compound & symmetry & case & theory & remark & result \\
\hline
A-La2O3 & - & vacancy–vacancy complex (V_La–V_O), charge -2, spin 1/2, on the O site with 4 La at a mean 2.39 Å, about Cs symmetry & PBEsol on HSE06 geometries & - & total lanthanum spin population 0.69 electrons; total oxygen spin population 0.31 electrons \\
monoclinic ZrO2 & P21/c & La incorporated on the Zr sublattice, charge +2, spin 3/2, about C1 symmetry & DFT-HSE06 & a lower, rearranged state exists & total lanthanum spin population 0.04 electrons; total oxygen spin population 3.08 electrons; total zirconium spin population -0.12 electrons \\